DFT results

Calculations on n-type conduction in Ta2PtSe7 (tantalum platinum selenide) (No. 12) with r2SCAN + spin-orbit coupling (remark: The undoped crystal's own electrons and holes change the coefficient by 10 μV/K or more up to 10²⁰ per cm³ at 300 K, up to 10²¹ at 600 K and up to 10²¹ at 900 K, and the second set's often at heavier doping and lower temperature too. Those values hang on the overlap, and on giving electrons and holes the same relaxation time. r2SCAN can close a real gap. HSE06 gives these bands no gap) yield a thermopower at 300 K for a doping level of 1e+18 cm⁻³ of -8 uV/K, a thermopower at 300 K for a doping level of 1e+19 cm⁻³ of -8 uV/K, a thermopower at 300 K for a doping level of 1e+20 cm⁻³ of -5 uV/K and a thermopower at 300 K for a doping level of 1e+21 cm⁻³ of -32 uV/K. With HSE06 + spin-orbit coupling, we obtain for n-type conduction in RbCO2N5 (No. 9) (remark: The electrons are so heavy that they may hop rather than move in bands, which the calculation assumes) a thermopower at 300 K for a doping level of 1e+18 cm⁻³ of -792 uV/K, a thermopower at 300 K for a doping level of 1e+19 cm⁻³ of -593 uV/K, a thermopower at 300 K for a doping level of 1e+20 cm⁻³ of -394 uV/K and a thermopower at 300 K for a doping level of 1e+21 cm⁻³ of -194 uV/K. With r2SCAN + spin-orbit coupling, we obtain for holes in RhAsTe (No. 198) (remark: The undoped crystal's own electrons and holes change the coefficient by 10 μV/K or more up to 10¹⁸ per cm³ at 600 K and up to 10¹⁹ at 900 K, and the second set's often at heavier doping and lower temperature too. Those values hang on the gap, and on giving electrons and holes the same relaxation time. r2SCAN usually makes a gap too narrow. HSE06 gives these bands a gap of 0.96 eV) a thermopower at 300 K for a doping level of 1e+18 cm⁻³ of 521 uV/K, a thermopower at 300 K for a doping level of 1e+19 cm⁻³ of 327 uV/K, a thermopower at 300 K for a doping level of 1e+20 cm⁻³ of 160 uV/K and a thermopower at 300 K for a doping level of 1e+21 cm⁻³ of 51 uV/K. With HSE06 + spin-orbit coupling, we obtain for holes in HfMo2O8 (hafnium molybdenum oxide) (No. 164) a thermopower at 300 K for a doping level of 1e+18 cm⁻³ of 771 uV/K, a thermopower at 300 K for a doping level of 1e+19 cm⁻³ of 573 uV/K, a thermopower at 300 K for a doping level of 1e+20 cm⁻³ of 375 uV/K and a thermopower at 300 K for a doping level of 1e+21 cm⁻³ of 184 uV/K.